Simulation summary

We ran r2SCAN+rVV10 on the etch step (*Si)3Si• + SF4(g) → (*Si)3SiF + SF3(g) (the dangling bond taking F from SF4) on Si(111) with a monolayer of H (one on each outermost Si atom) (1.15 nm² supercell) (remark: this method missed its lab check on barriers; semilocal DFT tends to lower or remove radicals' barriers) and found that its activation barrier (from the adsorbed state) is 0.47 eV, its transition-state energy (relative to the separated reactants) is -0.12 eV, its reverse barrier (from the adsorbed products) is 1.85 eV and its overall barrier (largest rise from any state to a later one, desorption included) is 0.47 eV.
We ran r2SCAN+rVV10 on the etch step *Ru + *F → RuF(g) (the Ru is an adatom, and takes F from the terrace) on Ru(0001) with 1.0 F per nm² on its terrace (1.01 nm² cell) (remark: not checked against measurements; the saddle may be that of another motion) and found that its activation barrier is 0.20 eV and its reverse barrier (from the adsorbed products) is 0.08 eV.
When the reaction O-H* + (O)2SiH(NMe2)* → (O)3SiH* + HNMe2 (later ligand exchange; following O-H* + SiH(NMe2)3 → O-SiH(NMe2)2* + HNMe2 and then O-H* + O-SiH(NMe2)2* → (O)2SiH(NMe2)* + HNMe2; the grafted Si is bonded to two O of the surface) on OH-covered a-SiO$_{2}$ with 4.1 OH nm⁻² (surface cell area 1.45 nm²) is calculated with HSE06-D3(BJ)//r2SCAN+rVV10 (remark: r2SCAN+rVV10 missed its lab check on barriers; may be largely strain; one patch of a glass that a learned potential made), the activation barrier is 0.67 eV, the reverse barrier (from the adsorbed products) is 0.40 eV and the overall barrier (largest rise from any state to a later one, desorption included) is 1.83 eV.
When the reaction Ru(chd)(CO)3 → C9H7O3Ru* + H* (by C-H scission; Ru(chd)(CO)3 = tricarbonyl(1,3-cyclohexadiene)ruthenium) on clean C54-TiSi$_{2}$(001) surface (1.57 nm² surface unit cell) is calculated with optB88-vdW//r2SCAN+rVV10 (remark: r2SCAN+rVV10 missed its lab check on barriers; includes a rearrangement of the surface; the adsorbed molecule has a nearly broken bond; the slab has a lower form), the activation barrier (from the adsorbed state) is 0.97 eV.
When the reaction H(g) + H* → H2(g) (abstraction by a radical) at a surface Ge atom next to Ge on Si(001) surface with a 2×1 surface unit cell and H termination (surface cell area 2.36 nm²) is calculated with r2SCAN+rVV10 (remark: this method missed its lab check on barriers; no saddle was found), the activation barrier (from the start of the path) is 0.00 eV.
When the reaction O-H* + O-Hf(NEt2)3* → (O)2Hf(NEt2)2* + HNEt2 (later ligand exchange; following O-H* + Hf(NEt2)4 → O-Hf(NEt2)3* + HNEt2; the grafted Hf is bonded to two O of the surface) on monoclinic HfO$_{2}$($\bar{1}$11) with hydroxyl coverages of 2.3 OH/nm² (terminal) and 2.3 OH/nm² (bridging) (surface cell area 1.31 nm²) is calculated with r2SCAN+rVV10 (remark: this method missed its lab check on barriers; a higher saddle may lie on the way), the activation barrier is 0.71 eV, the reverse barrier (from the adsorbed products) is 0.43 eV and the overall barrier (largest rise from any state to a later one, desorption included) is 1.22 eV.
We ran rev-vdW-DF2//r2SCAN+rVV10 on the reaction Al(iBu)3 → Al(iBu)2* + iBu* (Al(iBu)3 = triisobutylaluminium) on bare W(110) (1.48 nm² cell) (remark: r2SCAN+rVV10 missed its lab check on barriers) and found that its activation barrier (from the adsorbed state) is 0.00 eV and its transition-state energy (relative to the separated reactants) is -2.59 eV.
We ran rev-vdW-DF2//r2SCAN+rVV10 on the reaction OH* + aniline → NHPh* + H2O on amorphous Ta$_{2}$O$_{5}$ film surface with an areal OH density of 4.7/nm² (1.27 nm² surface unit cell) (remark: r2SCAN+rVV10 missed its lab check on barriers; one patch of a glass that a learned potential made; the slab has a lower form) and found that its activation barrier (from the adsorbed state) is 1.34 eV and its transition-state energy (relative to the separated reactants) is -0.02 eV.
When the reaction (O)2Zr(NMe2)2* + H2O → (O)2Zr(NMe2)(OH)* + HNMe2 (co-reactant's ligand exchange; following O-H* + Zr(NMe2)4 → O-Zr(NMe2)3* + HNMe2 and then O-H* + O-Zr(NMe2)3* → (O)2Zr(NMe2)2* + HNMe2; the grafted Zr is bonded to four O of the surface) on m-ZrO$_{2}$($\bar{1}$11) surface hydroxylated with 4.5 bridge-bonded OH per nm² (surface cell area 1.33 nm²) is calculated with rev-vdW-DF2//r2SCAN+rVV10 (remark: r2SCAN+rVV10 missed its lab check on barriers; a higher saddle may lie on the way; the saddle covers only a later part of the step), the activation barrier (from the start of the path) is 0.20 eV, the transition-state energy (relative to the separated reactants) is -1.17 eV, the reverse barrier (from an intermediate) is 0.24 eV and the overall barrier (largest rise from any state to a later one, desorption included) is 1.43 eV.
When the reaction HfCl4 → HfCl3* + Cl* on pristine Cu(100) (1.01 nm² surface unit cell) is calculated with r2SCAN+rVV10 (remark: this method missed its lab check on barriers), the activation barrier (from the adsorbed state) is 0.35 eV and the transition-state energy (relative to the separated reactants) is -1.36 eV.
We ran r2SCAN+rVV10 on the reaction N-H* + Si2Cl6 → N-SiCl3* + SiHCl3 (first ligand exchange; SiCl3 = trichlorosilyl) on β-Si3N4(0001) with 6.0 NH2 and 6.0 NH per nm² (1.50 nm² cell) (remark: this method missed its lab check on barriers; a higher saddle may lie on the way; other bonds change too) and found that its activation barrier (from the adsorbed state) is 1.29 eV and its overall barrier (largest rise from any state to a later one, desorption included) is 1.29 eV.
When the reaction C6H4N3* + H* → benzotriazole at a full inhibitor layer of benzotriazole (bound by benzotriazole + OH* → C6H4N3* + H2O; 3.6 per nm²) on amorphous Al$_{2}$O$_{3}$ film surface with an areal OH density of 7.2/nm² (1.11 nm² surface unit cell) is calculated with ωB97M-V//r2SCAN+rVV10 (remark: r2SCAN+rVV10 missed its lab check on layers' densities and losses; one patch of a glass that a learned potential made; other bonds change too; the slab has a lower form), the activation barrier is 0.16 eV, the largest barrier from a minimum on the path itself is 0.21 eV, the reaction energy (to the adsorbed products) is -0.21 eV, the reaction energy (to the separated products) is 1.57 eV and the desorption energy of the gaseous product is 1.78 eV.